First-principles data

AgCuO2 (space group C2/m), (010) surface, 8.5 Å film by LDA (remark: doubtful: it includes the strain energy of another functional's geometry) → surface energy σ 1.48 J/m2
(100) orthorhombic Ta2W surface (space group Fmmm), film thickness 8.1 Å by LDA (remark: doubtful: it includes the strain energy of another functional's geometry) → surface energy σ 3.62 J/m2
(010) orthorhombic ScInN2 surface (space group Pmmn), film thickness 9.1 Å by SevenNet-0 (machine-learned potential) → surface energy σ 0.64 J/m2
(100) orthorhombic NiSi surface (space group Pnma), film thickness 5.1 Å by MACE-MPA-0 (machine-learned potential) → surface energy σ 1.99 J/m2
PdNiSi2 (space group Pmn21), (100) surface, 5.1 Å film by r²SCAN+rVV10 → surface energy σ 1.81 J/m2
(001) rock-salt HfN surface, film thickness 6.7 Å by PBEsol → surface energy σ 1.72 J/m2
(010) monoclinic In4GaAlN6 surface (space group Cm), film thickness 15.3 Å by MACE-MPA-0 (machine-learned potential) → surface energy σ 1.43 J/m2
galena (PbS), (110) surface plane, film thickness 8.3 Å by PBEsol → surface energy σ 0.37 J/m2